Calculated properties

* amorphous SiO$_{2}$ at a free-OH density of 1.4 nm⁻², top Si atom (originally bonded to 4 O) carrying 3 Me2amd (the surface has 3 H on its O atoms; Me2amd = N,N'-dimethylacetamidinate), 1.45 nm^2 surface supercell: r²SCAN+rVV10 (remark: a state may be metastable; another Si also takes a fifth neighbour, which the equation doesn't show; one patch of a glass that a learned potential made; the site is in a strained three-membered ring; the surface is metastable, as it has a lower form) outward displacement of the Si atom 2.39 Å, number of the Si atom's remaining bonds to the surface 1